DFT results

Substitutional selenium on the phosphorus site in SrGe₂P₂ (P4₂mc, No. 105) was studied in DD-RSH-CAM, where its E(+/0) - E_VBM equals 1.11 eV and its E_CBM - E(+/0) equals 0.01 eV. Within DFT (r2SCAN), the (110) face of U₂Pt₂In (P4/mbm, No. 127) (terminated by U over 2 In) is found to have a work function φ of 3.15 eV. Within DFT (r2SCAN), the (001) face of La₅Rh₂ (C2/c, No. 15) (terminated by LaRh over La) is found to have a surface energy γ of 0.90 J/m2. The (011) face of lanthanum nickel dicarbide (LaNiC₂) (Amm2, No. 38) (terminated by Ni over C) was studied in DFT (r2SCAN), where its work function φ equals 3.84 eV. Within DD-RSH-CAM, substitutional fluorine on the oxygen site in dilead trioxide (Pb₂O₃) (P2₁/c, No. 14) (Wyck. 4e, frac. coords [0.37, 0.13, 0.76]) is found to have an E(+/-) - E_VBM of 1.86 eV and an E_CBM - E(+/-) of 0.55 eV. The (001) face of Sr₆Mg₇H₂₆ (C2/m, No. 12) (terminated by Sr over 2 H, from the bulk band edges) was studied in hybrid DFT (HSE06), where its IP equals 5.09 eV. Within r2SCAN with HSE06 band edges, substitutional silicon on the niobium site in B-diniobium pentoxide is found to have an E(3+/-) - E_VBM of 1.53 eV and an E_CBM - E(3+/-) of 2.54 eV. A neutral vacant oxygen site in tetragonal strontium chromite (P4/mmm, No. 123) (O-rich chemical potential, lattice site 1c, frac. coords. [0.5, 0.5, 0]) was studied in r2SCAN+U (remark: Another defect let the crystal relax to a form that is 9 meV per atom lower, so the crystal may be unstable, though in a metal so small a gain may come from the sampling of k-points), where its defect formation enthalpy ΔHf equals 1.41 eV. Substitutional manganese on the platinum site in bismuth platinate (Bi₂Pt₂O₇) (Fd3̄m, No. 227) was studied in r2SCAN with HSE06 band edges (remark: further charges may be stable), where its number of unpaired electrons per defect of charge 0 equals 3, its number of unpaired electrons per defect of charge -1 equals 4 and its number of unpaired electrons per defect of charge -2 equals 5. Within r2SCAN with HSE06 band edges, F on O's site in AgCuAl2O4 (P-6m2) (site 2g at 0 0 0.18, in the growth that favours it most) (remark: further charges may be stable) is found to have a formation energy at the VBM for charge state +1 of 0.66 eV. Within r2SCAN+rVV10 with HSE06 band edges, Al vacancy in CdAlSbTe (R3m) (remark: further charges may be stable) is found to have an E(+/2-) - E_VBM of 0.61 eV, an E_CBM - E(+/2-) of 1.17 eV, an E(2-/3-) - E_VBM of 1.16 eV and an E_CBM - E(2-/3-) of 0.62 eV. Within r2SCAN+rVV10 with HSE06 band edges, Se vacancy in AgGaSiSe4 (I-4) (in the growth that favours it most) is found to have a formation energy at the VBM for charge state +2 of 0.66 eV, a formation energy at the VBM for charge state +1 of 1.70 eV, a formation energy at the VBM for charge state 0 of 1.49 eV, a formation energy at the VBM for charge state -1 of 2.97 eV and a formation energy at the VBM for charge state -2 of 4.96 eV. The (101̄0) face of BaCaAg₂Sb₂ (P3̄m1, No. 164) (terminated by AgSb over BaCa) was studied in r2SCAN+rVV10, where its vertical relaxation of surface silver (negative towards the centre of the slab) equals -0.28 Å and its vertical relaxation of surface antimony (negative towards the centre of the slab) equals 0.02 Å. Within r2SCAN+rVV10 with HSE06 band edges, a vacant platinum site in 1T-platinum disulphide (defect formation energy minimized over growth conditions) is found to have a formation energy at the VBM for charge state +2 of 2.78 eV, a formation energy at the VBM for charge state +1 of 3.19 eV, a formation energy at the VBM for charge state 0 of 2.92 eV, a formation energy at the VBM for charge state -1 of 3.76 eV, a formation energy at the VBM for charge state -2 of 4.60 eV and a formation energy at the VBM for charge state -3 of 5.83 eV. Within hybrid DFT (HSE06), the (101) surface of Sr(OH)2 (Pnma) (ending in half a plane of O over 2 H, from the bulk band edges) is found to have an IP of 6.54 eV. SnGeAsP (P3m1, No. 156) was studied in r2SCAN+rVV10, where its work function difference ΔΦ between the two faces of the monolayer equals 0.03 eV, its layer thickness between outermost atomic planes equals 4.90 Å, its single-layer strain on separation from the parent crystal equals -2.9 %, its repeat distance per layer in the bulk equals 6.89 Å and its min. interlayer contact length equals 3.13 Å.